Simulation summary

According to rev-vdW-DF2, HfF₄ adsorbed on bare θ-TaN(0001), ending in Ta (coverage 1.12 per nm², intact) (remark: the surface is metastable, as it has a lower form; at best metastable, as a reacted form is lower in r2SCAN+rVV10) has a min. d(Hf–Ta), adsorbate Hf to surface Ta of 2.78 Å.